Simulation summary

When WTa2V3C3 [P3m1, No. 156] is calculated with GGA-PBEsol, the bulk modulus K is 260 GPa.
We ran r²SCAN+rVV10 on Sn3C2Si3 [P3m1] and found that its E_f is 0.2 eV per atom.
When 1T-TaSe2 [P-3m1] is calculated with rev-vdW-DF2 (remark: without LO-TO splitting), the highest phonon wavenumber at q = 0 (without LO–TO splitting) is 260 1/cm.
We ran MS-PBEl on NbV2 [I41/amd, No. 141] and found that its average volume per atom is 15 Å³/atom.
We ran GGA-PBEsol on Na2AgPO4 [I-42m, No. 121] and found that its computed band gap E_g is 1.6 eV.
When Fr2Cs3HBr4 [Cm, No. 8] is calculated with r²SCAN, the density is 4.077 g/cm3, the average nearest-neighbor distance is 3.497 Å, the lattice constant a is 16.14 Å, the b lattice parameter is 7.268 Å, the c-axis lattice parameter is 11.42 Å and the interaxial angle β in the conventional cell is 134.9 degrees.
When InGa2Zn [Pmmm, No. 47] is calculated with GGA-PBEsol, the lowest q = 0 optical phonon frequency ν_opt (minus sign if imaginary) is 21.65 1/cm.
When LuScTa2O8 [P2, No. 3] is calculated with MS-PBEl, the E_f is -3.1 eV per atom.
We ran HSE on LuInSe2 [R3m, No. 160] (-1% biaxial strain parallel to (0001)) and found that its average volume per atom is 28 Å³/atom.
When ZrAlB4 [Pmma, No. 51] (superlattice, 2/2 stacking) is calculated with PET-MAD-S 1.6 (machine-learned potential), the bulk modulus K is 173 GPa.
We ran BEEF-vdW on ordered Sc0.25In0.25Ga0.5N [P3m1, No. 156] and found that its average volume per atom is 14 Å³/atom.
We ran HSEsol on AgPbCl3 [Pm, No. 6] and found that its computed band gap E_g is 3.8 eV.